{"compound": "In3P2As(11-20)", "space_group": "No. 156", "system": "t_film = 6.3 Å", "method": "PBE", "remark": "doubtful: it includes the strain energy of another functional's geometry", "surface energy [J/m2]": 0.59}
{"compound": "ThCr2Si2-type BaPd2As2(100)", "system": "t_film = 6.7 Å", "method": "LDA", "remark": "doubtful: it includes the strain energy of another functional's geometry", "surface energy [J/m2]": 1.02}